Formula	Symmetry	Theory	Remark	Bulk elastic modulus [GPa]
Sc2BaKO6	#123	PBEsol	-	113
Zr3MgN	#221	HSE06	-	138
ZrZnGa	F-43m	PET-OMat-S (machine-learned potential)	-	101
MoCuAl	Fmmm	SevenNet-0 (machine-learned potential)	doubtful: it relaxed to a cell whose proportions differ from the given one's by over 8%	139
TaV2C2	R-3m	PBEsol	-	255
Cu2GeO2	#15	PET-MAD-S 1.6 (machine-learned potential)	-	75
Ti4AgAl5	P4/mmm	PBEsol	-	119
Al2Pt5Y	#139	r2SCAN	-	190
Sb2ZrO5	#36	SevenNet-0 (machine-learned potential)	-	32
WHf3N4	#65	MACE-MPA-0 (machine-learned potential)	-	292
Au2Mg2Ba	#139	PET-OMat-S (machine-learned potential)	-	43
VPd7	Fm-3m	PET-OMat-S (machine-learned potential)	-	191
CuCoW	#44	PET-OMat-S (machine-learned potential)	-	227
Ba5S4Se	C2/m	PET-OMat-S (machine-learned potential)	-	40
Sr6SnGeNF	F-43m	SevenNet-0+D3(BJ) (machine-learned potential)	-	33
Y4O	#221	vdW-DF3-opt2	-	66